Computed values

At the HSE06 level, wurtzite SiC shows a calculated min. direct gap of 5.070 eV. Experimentally, SiC (cubic, F-43m) has a smallest direct gap of 6.0 eV (300 K).
At the PBEsol level, Ti3NbSi4 (Pmmm, orthorhombic) shows a ρ of 4.997 g/cm³, an average nearest-neighbor distance of 2.585 Å, a unit-cell parameter a of 3.550 Å, a unit-cell parameter b of 4.316 Å, a c-axis length of 7.567 Å and an avg. NN distance at the Nb site (12 neighbors) of 2.765 Å.
According to Stillinger-Weber (force field), CdZnS2 (R3m, rhombohedral) (-1% isotropic strain within the (10-10) plane) (remark: without LO-TO splitting) has a highest-frequency Γ mode without LO–TO splitting of 458 cm-1.
According to PBEsol, β-Co has a unit-cell parameter a of 3.464 Å, a ρ of 9.416 g/cm³ and an average nearest-neighbor distance of 2.450 Å. In experiments on it, a = 3.561 Å (cubic) and the density is 8.7 g/cm³ (α, fcc, high-temperature phase).